When W segregated at the Σ3 (112)[1-10] symmetric tilt grain boundary in fcc Rh (substitutional at a Rh site 0.5 Å from the GB plane, one solute per 0.71 nm²) is calculated with DFT-r2SCAN (remark: this method missed its lab check), the segregation energy from substitutional solution in bulk rhodium (negative when the solute is bound) is 0.24 eV.